Calculated properties

Task: estimate the HSE06 result for ThSe2 (space group Pnma).
Answer: bulk modulus calculated with the HSE06 hybrid functional 86 GPa, shear modulus calculated with the HSE06 hybrid functional 31 GPa and modulus of elasticity (HSE06) 84 GPa